Simulation summary

| formula | symmetry | case | functional | remark | result |
|---|---|---|---|---|---|
| hydroxylated hexagonal La2O3(0001), with 10.0 OH per nm² | - | surface O atom (bonded to H and 3 La, and to Al of the adsorbate; 0.1 Å above the adsorbate-free surface's top heavy atom) beside the adsorbed product of the step O-H* + O-AlMeCl* → (O)2AlCl* + CH4 (earlier: AlMe2Cl monomer binds at O-H and loses Me as CH4), coverage 0.83 per nm² | r²SCAN ΔSCF on r²SCAN+rVV10 geometries | its lab check passed, but had no case like this; one of several forms of this termination; the surface is metastable, as it has a lower form; the substrate's O line converged slowly; the product may have lower forms; a little less sure, as it converged slowly | XPS chemical shift of O 1s from the substrate component 3.43 eV; O 1s final-state shift vs. the substrate line 1.77 eV |
| CH adsorbed on the Rh(100) surface | - | - | r²SCAN+rVV10//rev-vdW-DF2 | the same calculation in rev-vdW-DF2 missed its lab check | energy of formation from CH4(g) and H2(g) 0.29 eV |
| alpha-Al2O3 | R-3c | Si(Al)–C(O), charge 0, spin 1/2, about C1 symmetry, nucleus: C with 1 Si at 1.80 Å and 3 Al at 1.92 to 2.04 Å, part of the defect and with the most spin | PBEsol on HSE06 geometries | - | carbon-13 contact hyperfine coupling 36.6 MHz; dipolar part of the ¹³C hyperfine interaction, (A∥ − A_iso)/2 62.5 MHz; atomic spin population (Voronoi partitioning) 0.700 electrons |
| α-AlF3(01-12) at its sixfold-coordinated site | - | reaction Al* + F* + Al(CH3)3(g) → Al(CH3)* + AlF(CH3)2(g) at a top Al atom (originally bonded to 6 F), periodic surface cell, 1.92 nm² in area | r²SCAN+rVV10 | not checked against measurements | energy change on ligand uptake 0.00 eV |
| zinc-blende Si0.5Ge0.5 | - | O(i)–B(Ge), an ordered alloy, charge -1, Cs symmetry, local vibrational mode: the 10th highest of 11, in a phonon gap | r²SCAN | its lab check passed, but had no case like this | isotopic shift in harmonic frequency when the defect's ¹⁶O is replaced by ¹⁸O -0.4 1/cm; ¹¹B→¹⁰B isotope shift of the harmonic frequency for the defect's B atom 1.5 1/cm; Δω_harm (²⁸Si→³⁰Si, one Si at 2.11 Å from defect B) -2.7 1/cm |
| dissociation of adsorbed CH3NCCH to adsorbed CH3N and CHC on Sc/Si-terminated ScSi(010) (c < a < b setting) | - | - | r²SCAN+rVV10//rev-vdW-DF2 | the same calculation in rev-vdW-DF2 missed its lab check | transition-state energy relative to the adsorbed reactant 1.47 eV |
| oxidative addition reaction Ru(CH2CHCH2)2 + SiH2Cl2 → Ru(CH2CHCH2)2(SiH2Cl)Cl in the gas phase | - | - | ωB97X-D3(BJ) | - | Hirshfeld charge q_Ru in reactant 1 0.36 e; reacting Si-Cl bond distance in reactant 2 2.04 Å; Mayer bond order (MBO) of the reactive Si–Cl bond in the second reactant 1.18; charge on the silicon centre in the second reactant by Hirshfeld partitioning 0.35 e |
| diffusion of the pair of substitutional P and a vacancy on Al sites along the Σ5 (310)[001] symmetric tilt grain boundary in CsCl-type IrAl | - | - | r²SCAN | not checked against measurements | E_seg relative to the same defect in bulk IrAl (negative = bound) -1.71 eV |
| the aqueous cleavage of the Si-N bond of Si(NHSiH3)(NH2)2-NHSiH3 (a cluster model of silicon nitride) by H2F3⁻ | - | 3 further explicit waters, etchant at 1 mol/L, associative path | r²SCAN-D4/SMD//B3LYP-D4 | this method missed its lab check | ΔG of the reactant complex vs. separated reactants (25 °C) -8.2 kJ mol⁻¹; Gibbs free energy of the first transition state (Si-F bond formation) relative to the separated reactants at 25 °C 16.0 kJ mol⁻¹; free energy of intermediate 1 (adduct) at 25 °C with respect to the separated reactants -47.9 kJ mol⁻¹; ΔG‡ of TS2 (2 H transfers) measured from the separated reactants at 25 °C -37.4 kJ mol⁻¹; ΔG of the second intermediate vs. separated reactants (adduct, 25 °C) -63.2 kJ mol⁻¹; ΔG(isolated reactants → TS3) at 25 °C with the Si-F bond forming in TS3 -18.9 kJ mol⁻¹ |
| CO group replacing one S atom in a suspended 1T-HfS2 monolayer | - | - | HSE | the same atoms are lower as another defect; a lower bound, as the guest's own compounds aren't counted; not checked against measurements | ΔHf of the neutral defect, Hf-rich, C referenced to graphite and O to O2 gas -0.91 eV; ΔHf of the neutral defect, S-rich, C referenced to graphite and O to O2 gas 1.75 eV |
| α-cristobalite SiO2(101) with 4.9 single silanols per nm² | - | band of the rock of CH2 bonded to two C (the higher in wavenumber of 2 such; one mode per cell) at the reacting site after the step Ru(chd)(CO)3 → Ru(chd)(CO)2* + CO (chd = 1,3-cyclohexadiene), 1.6 nm² cell | r²SCAN+rVV10 | not checked against measurements; the product may have lower forms | infrared intensity per cell for polarization perpendicular to the surface 0.0 km/mol |
| molybdenum (100) (clean starting surface, added chlorine coverage 20.2 nm⁻²) | - | recoil ejection of Cl from the surface, 0.79 nm² slab at 0 K, Cl launched at 5.484 eV along the outward normal from 2.27 Å below the top atom, 1 bond to substrate Mo, single run | r²SCAN molecular dynamics | - | instantaneous restoring force experienced by Cl at time 80.87 fs 0.86 eV/Å; instantaneous restoring force experienced by Cl at time 96.6 fs 0.71 eV/Å; instantaneous restoring force experienced by Cl at time 113.69 fs 0.57 eV/Å; instantaneous restoring force experienced by Cl at time 132.02 fs 0.40 eV/Å; instantaneous restoring force experienced by Cl at time 151.3 fs 0.25 eV/Å |
| gas-phase reaction BBr3 + (CH3)2NNH2 → BBr2NHN(CH3)2 + HBr | - | - | transition-state theory with Eckart tunneling on CCSD(T)//ωB97X-D3(BJ) | the same calculation in ωB97M-V missed its lab check on rates; overstated, as the saddle lies below the reactants; its basis overbinds saddles with such heavy atoms, so the barrier is probably too low | log10(k∞/cm³ molecule⁻¹ s⁻¹) at 100 °C -14.6; log10(k∞/cm³ molecule⁻¹ s⁻¹) at 200 °C -14.8; log10(k∞/cm³ molecule⁻¹ s⁻¹) at 300 °C -14.9; log10(k∞/cm³ molecule⁻¹ s⁻¹) at 400 °C -14.9 |
| carbon substituting for oxygen together with added hydrogen near the amorphous SiO2/amorphous InGaZnO4 interface | - | 1.2 Å from interface 1 on the amorphous SiO2 side | HSE | one site in one model | net spin moment of the cell at charge -1 0.00 μ_B |
| amorphous In-Zn oxide (In:Zn = 2:1) | - | O atom (neighbours In at 2.05 Å (which has 4 O), In at 2.16 Å (6 O), In at 2.38 Å (6 O), In at 2.41 Å (6 O); 1.82 Å from the defect) at an O vacancy (charge +2; the missing O was bonded to 3 In; nearest metals In at 2.2 Å, In at 2.4 Å, In at 2.6 Å, In at 3.2 Å and Zn at 3.3 Å), 1 eV broadening, energy scale calibrated to ZnO's measured peak | r²SCAN with a full core hole | such values missed their lab check; a learned potential made the glass | O K-edge onset energy (σ = 0.25 Mb) 531.18 eV; centroid energy of the O K-edge absorption spectrum between 528 and 548 eV 538.12 eV; oxygen K-edge absorption peak energy (1st of 2 peaks) 533.5 eV; O K-edge XAS peak position (peak 2 of 2) 537.3 eV |
| (100) surface of silicon, initially bare with p(2×2) buckled dimers, after addition of 10.2 chlorine atoms per square nanometer | - | one impact of a neutral 25 eV Xe atom, 0° incidence (along the normal), aimed 0.1 Å from the top Si atom, passing an Cl 1.0 Å above the top at 1.85 Å and an Si at the top at 0.10 Å, slab temperature 0 K, depths from the uppermost host atom, positive into the slab | r²SCAN molecular dynamics | one trajectory, not a mean | ΔE_pot at 531.8 fs 9.73 eV; ΔE_pot at 573.8 fs 8.51 eV |